- Mn2VTi (Fm-3m): r²SCAN reflectivity at 450 nm 48 %, reflectivity at 550 nm 51 %, reflectivity at 633 nm 52 %, reflectivity at 650 nm 53 %
- Al5La3 (Cmcm): r²SCAN reflectivity at 450 nm 52 %, reflectivity at 550 nm 54 %, reflectivity at 633 nm 53 %, reflectivity at 650 nm 53 %
- AlPtRh (I4mm): r²SCAN reflectivity at 450 nm 52 %, reflectivity at 550 nm 56 %, reflectivity at 633 nm 57 %, reflectivity at 650 nm 58 %
- Ni9CoTi2 (P4/mmm): r²SCAN reflectivity at 450 nm 67 %, reflectivity at 550 nm 65 %, reflectivity at 633 nm 65 %, reflectivity at 650 nm 66 %
- Ni5HfP (P4/mmm): r²SCAN reflectivity at 450 nm 53 %, reflectivity at 550 nm 58 %, reflectivity at 633 nm 56 %, reflectivity at 650 nm 56 %
- Zn6YBa2 (P6/mmm): r²SCAN reflectivity at 450 nm 47 %, reflectivity at 550 nm 61 %, reflectivity at 633 nm 69 %, reflectivity at 650 nm 69 %
- In2Cu3Pd4 (C2/m): r²SCAN reflectivity at 450 nm 51 %, reflectivity at 550 nm 61 %, reflectivity at 633 nm 66 %, reflectivity at 650 nm 67 %
- PdMg3Ca2 (R-3m): r²SCAN reflectivity at 450 nm 59 %, reflectivity at 550 nm 78 %, reflectivity at 633 nm 80 %, reflectivity at 650 nm 80 %